Formula & Symmetry & Case & Method & Remark & Result \\
\hline
ZnAuSrSi2 & I-4m2, #119 & neutral Sr monovacancy, 25-atom supercell & r2SCAN & - & mean outward shift of the defect site's first shell of neighbours -0.036 Å; largest shift of a host atom 0.093 Å \\
Sn3InAg & C2/m, #12 & - & PBEsol & - & volume 25 Å³/atom \\
ZnNiY2 (1 1 0) surface & Fm-3m, #225 & thickness t = 12.1 Å & r2SCAN & - & mean distance to the nearest neighbour 2.839 Å; distance between the film's outermost nuclei 9.920 Å; shortest distance between two atoms 2.659 Å \\
Cd3STe2 & P3m1, #156 & - & MGGAC & - & calculated smallest direct gap 1.218 eV \\
La3Rh7Au2 & C2/m & neutral Au vacancy, 36-atom cell & PBEsol & - & density of states within about 0.4 eV of the Fermi level 0.840 states/eV per atom \\
MnV3 (1 1 0) surface & Fm-3m, #225 & thickness t = 6.1 Å & r2SCAN & - & density of states within about 0.2 eV of the Fermi level 1.251 states/eV per atom \\
PtCu2 & P-3m1 & (11-20) surface, 5.3 Å film & r2SCAN+SOC & doubtful: it includes the strain energy of another functional's geometry & surface energy 2.0 J/m2 \\
Rh2CoAl3 & P4/mmm & neutral Rh-on-Co antisite, 24-atom cell & PBEsol+DMFT & - & largest lasting moment of a d shell in the paramagnet 0.260 μB; largest instantaneous moment of a d shell 1.352 μB \\
NbW3 & Fm-3m & - & MS-PBEl & doubtful: it includes the strain energy of another functional's geometry & formation energy -0.1 eV/atom \\
WFePt2 & I4/mmm & (100) surface, 5.7 Å film & PBEsol & - & surface energy 2.9 J/m2 \\
InPt2Sc & - & thin (110)-oriented layer, approximately 7 Å thick, with Al on the outermost In sites & HSE12s+SOC & doubtful & work function 4.4 eV \\
Al2InScN4 (0 1 0) surface & C2/m, #12 & thickness t = 7.6 Å & r2SCAN & - & ionization energy 4.3 eV \\
Ga2CuLaMg (1 0 0) surface & I-4m2, #119 & thickness t = 4.3 Å & SG4 & - & calculated band gap 0.0 eV \\
Hg10SSeTe8 & P1, #1 & P replacing Te (site 7 of 8), 1/16 substitution & TM & - & calculated gap between filled and empty levels 0.000 eV \\
AgCu & P4/nmm & (001) surface, 14.0 Å film & HSE06 & - & density of states within about 0.2 eV of the Fermi level 0.232 states/eV per atom \\
Cr4GeSe8 & R-3m, #166 & Pb replacing Cr (site 2 of 2), 1/8 substitution & HSE06 & - & net spin moment of the cell 17.89 μB; largest spin moment on one atom 3.255 μB \\
Mo3S3SeTe2 & Cm & sheet, 1 layer & r2SCAN+rVV10 & doubtful & ionization energy 5.1 eV \\
Ir5VNb2 & Amm2, #38 & - & revTPSS & - & net magnetic moment 0.1 μB/atom \\
Pt2FeTi & P4/mmm, #123 & Ni replacing Fe, 1/8 substitution & PBEsol & doubtful & density of states within about 0.4 eV of the Fermi level 0.555 states/eV per atom; spin polarisation near the Fermi level -68.45 %; net spin moment of the cell 12.9 μB; largest spin moment on one atom 2.281 μB \\
WTa5 (1 1 0) surface & P4/mmm, #123 & thickness t = 9.2 Å & r2SCAN+SOC & - & work function 4.9 eV \\
BiCo2F9 & P321 & Cl substituting for F (next to 1 Co), 1 in 27 & optPBE-vdW & not the ground state & density of states within about 0.4 eV of the Fermi level 0.611 states/eV per atom; spin polarisation near the Fermi level -52.61 %; net spin moment of the cell 22.9 μB; largest spin moment on one atom 3.037 μB \\
ZnCdLa2As2O2 & P-4m2, #115 & neutral As on the Zn site, 32-atom simulation cell, with respect to the elemental phases & MACE-MPA-0+D3(BJ) (machine-learned potential) & - & formation energy 1.6 eV \\
Sn2Pd9V & P4/mmm, #123 & In replacing Sn, 1/4 substitution & MACE-MPA-0 (machine-learned potential) & - & substitution energy 0.0 eV \\
Zr2HfNbSi4Bi4 & I4mm, #107 & - & LDA & - & density of states within about 0.4 eV of the Fermi level 0.400 states/eV per atom \\